Compound & Space group & Case & Functional & V/N [Å^3/atom] \\
\hline
aluminum carbide (Al3C2) & P-3m1 & spin-paired calculation & r2SCAN & 12.0 \\
Hf6Nb2Mn11 & P-6m2 & - & PBEsol & 14.1 \\
NdVAsO & P4/nmm & - & r2SCAN & 18.1 \\
SiAsSe & P2/m & - & r²SCAN+rVV10 & 24.6 \\
nickel titanium telluride (Ni3TiTe5) & P2_1/m & - & r²SCAN+rVV10 & 23.0 \\
Ca5CAs2 & P2_1/c & - & r2SCAN & 25.1 \\
Sc-Rh-Cu compound ScRhCu2 & P2/m & - & r2SCAN & 14.1 \\
yttrium silver tantalum telluride (YAgTa2Te6) & P-1 & - & r²SCAN+rVV10 & 28.4 \\
CuHf6O13 & P-1 & - & r2SCAN & 11.5 \\
magnesium indium silicide (MgInSi) & Cmcm & - & r2SCAN & 22.3 \\
zinc scandium niobium nitride (ZnScNb2N5) & P2/m & - & r²SCAN+rVV10 & 12.6 \\
lanthanum platinum gallium phosphide (La5PtGa3P) & Imm2 & - & r2SCAN & 27.7 \\
manganese nickel arsenide (MnNiAs) & P-62m & - & r2SCAN & 13.7 \\
strontium thulium silicide (Sr3Tm2Si5) & P2_1/m & - & r2SCAN & 24.8 \\
Ca2SnGe5Se8 & Cmmm & - & r²SCAN+rVV10 & 23.6 \\
lead aluminum fluoride (PbAlF7) & P2/c & - & r2SCAN & 11.7 \\